Simulation summary

At the DFT-r2SCAN level, inverse Heusler Mn$_{2}$CoSi in F$\bar{4}$3m shows a G of 117 GPa and a Young's modulus of elasticity of 284 GPa.
At the DFT-r2SCAN level, double perovskite Bi$_{2}$NiMnO$_{6}$ in P2$_{1}$/c shows a G of 67 GPa and a Young's modulus of elasticity of 176 GPa.
According to DFT-r2SCAN, Ba$_{5}$Nb$_{5}$O$_{17}$ in Immm has a G of 60 GPa and a Young's modulus of elasticity of 151 GPa.
According to DFT-r2SCAN, Ca$_{2}$AgSi$_{3}$ in Fmmm has a G of 49 GPa and a Young's modulus of elasticity of 119 GPa.